| Compound | Space group | Functional | Rigidity modulus [GPa] | Modulus of elasticity [GPa] | Poisson's ratio ν | Density [g/cm³] | Incompressibility K [GPa] | Universal anisotropy index A^U |
|---|---|---|---|---|---|---|---|---|
| tetragonal ZrTiPdIn | P4mm, #99 | r2SCAN | 37.4 | 101 | 0.35 | 7.99 | 114 | 3.1 |